compound  symmetry  system  theory  remark  result  measured
LaPtCu4  F-43m  neutral Cu vacancy, 24-atom cell  r2SCAN+SOC  -  DOS within ~0.4 eV of EF 0.439 states/eV per atom  -
AuCu5Sn3Bi3  P3m1, #156  Ag_Cu (site 1 of 5), 1 in 15  HSEsol  -  DOS within ~0.4 eV of EF 0.341 states/eV per atom  -
La3AuGa3Ge2  P31m, #157  -  PBEsol  -  DOS within ~0.4 eV of EF 0.465 states/eV per atom  -
La3Y2Se6  C2/m, #12  Te_Se (next to 3 Y), 1 in 18  rVV10  doubtful: it relaxed to a cell whose proportions differ from the given one's by over 8%  DOS within ~0.4 eV of EF 0.383 states/eV per atom  -
Y3ZnGa2  P-3m1, #164  neutral Y_Zn, 36-atom cell  r2SCAN+rVV10  -  DOS within ~0.4 eV of EF 0.654 states/eV per atom  -
Sr2ScZrO6  P21/c, #14  neutral Sr_Sc, 40-atom cell  r2SCAN  -  DOS within ~0.4 eV of EF 0.837 states/eV per atom  -
Pt3Ni  P-6m2, #187  neutral Ni_Pt (next to 12 Pt), 36-atom cell  r2SCAN  doubtful: the run may have ended in a false, metastable or unconverged electronic or spin state  DOS within ~0.4 eV of EF 1.129 states/eV per atom; spin polarisation of the electronic states near the Fermi level -47.64 %; total spin moment per cell 18.29 μ_B; largest atomic spin magnetic moment 1.119 μ_B  -
ZrNbMoIr  F-43m, #216  Sn_Nb, 25% Sn  PBEsol  -  DOS within ~0.4 eV of EF 0.439 states/eV per atom  -
MgPt2In  P4/mmm, #123  -  HSE06  -  DOS within ~0.4 eV of EF 0.224 states/eV per atom  -
TiAl3-type TaPd3  -  Mg_Pd (site 1 of 2), 1 in 27  OFR2  -  DOS within ~0.4 eV of EF 0.425 states/eV per atom  -
Y3IrPdAgIn3  P3  Mg substituting for In, 1 in 9  PBEsol  -  DOS within ~0.4 eV of EF 0.568 states/eV per atom  -
Hf2Pd  Fd-3m, #227  neutral Pd_i, 24-atom cell  HSE06  doubtful: the k-mesh, or the interpolation on it, may be too coarse  DOS within ~0.4 eV of EF 0.663 states/eV per atom  -
VAu3  I4/mmm, #139  Ni_Au (site 1 of 2), 1 in 24  PBEsol  -  DOS within ~0.4 eV of EF 0.906 states/eV per atom; spin polarisation of the electronic states near the Fermi level -2.74 %; total spin moment per cell 0.404 μ_B; largest atomic spin magnetic moment 2.228 μ_B  -
Nb2PtSi2  C2/m, #12  neutral V_Si (next to 7 Nb, 1 Pt and 1 Si), 30-atom cell  HSE06  -  DOS within ~0.4 eV of EF 0.351 states/eV per atom  -
SmRu3B2  P6/mmm, #191  -  HSE03  -  DOS within ~0.4 eV of EF 0.523 states/eV per atom; spin polarisation of the electronic states near the Fermi level 28.67 %; largest atomic spin magnetic moment 5.192 μ_B  -
Sr2Ag4Zn3In  P-4m2, #115  -  PBEsol  doubtful: it relaxed to a cell whose proportions differ from the given one's by over 8%  DOS within ~0.4 eV of EF 0.466 states/eV per atom  -
rock-salt HfC  Fm-3m  Zn substituting for Hf, 1 in 16  HSEsol  -  DOS within ~0.4 eV of EF 0.182 states/eV per atom  -
LaYIr2P2O2  P4mm  -  PBEsol  -  DOS within ~0.4 eV of EF 0.327 states/eV per atom  -
WMo2SnS8  P3m1, #156  neutral V_Mo (site 2 of 2), 36-atom cell  HSEsol  -  DOS within ~0.4 eV of EF 0.047 states/eV per atom  -
Ta4CoP  P4/mcc  neutral Co vacancy, 24-atom cell  HSE06  -  DOS within ~0.4 eV of EF 0.552 states/eV per atom  -
MgAg2Sn  P4/mmm  neutral C interstitial, 32-atom cell  optB88-vdW  -  DOS within ~0.4 eV of EF 0.319 states/eV per atom  -
NaCl-type scandium monosulfide  -  Mg_Sc, 1 in 16  AM05  -  DOS within ~0.4 eV of EF 0.497 states/eV per atom  -
RhIrAl4  P4/mmm, #123  Ru_Rh, 1 in 4  LDA  -  DOS within ~0.4 eV of EF 0.343 states/eV per atom  -
Sc2WBiO8  Cmmm, #65  S_O (next to 2 Sc and 1 W), 1 in 16  MN12-L  -  DOS within ~0.4 eV of EF 0.221 states/eV per atom  -
Y3PdZn3Si2  P31m, #157  neutral V_Y, 27-atom cell  r2SCAN  -  DOS within ~0.4 eV of EF 0.414 states/eV per atom  -
MoSi2-type Ti2Pd  I4/mmm  Fe substituting for Pd, 1 in 9  HSE06  -  DOS within ~0.4 eV of EF 0.520 states/eV per atom  -
RhIn6  P4/mmm, #123  Zn_In (site 1 of 3), 8.33% Zn  HSE06  -  DOS within ~0.4 eV of EF 0.333 states/eV per atom  -
La5Ru2  P-1, #2  Ir_Ru, 1 in 8  optB88-vdW  -  DOS within ~0.4 eV of EF 0.961 states/eV per atom  -
ScAgZn2  Fm-3m, #225  Hf_Sc, 1 in 8  SOGGA11  -  DOS within ~0.4 eV of EF 0.416 states/eV per atom  -
Cr3Se4  P-1, #2  -  HSE06  -  DOS within ~0.4 eV of EF 0.093 states/eV per atom; largest atomic spin magnetic moment 3.262 μ_B  Cr3Se4 (C2/m): ordered moment 3 μB (for Cr, 4.2 K, Cr II site)
La3Y2Sn3  P63/mcm, #193  neutral V_Sn, 32-atom cell  HISS  -  DOS within ~0.4 eV of EF 0.717 states/eV per atom  -
CoPt3  P-6m2, #187  Fe_Co, 1 in 9  r2SCAN  -  DOS within ~0.4 eV of EF 0.802 states/eV per atom; spin polarisation of the electronic states near the Fermi level -29.49 %; total spin moment per cell 28.99 μ_B; largest atomic spin magnetic moment 3.462 μ_B  -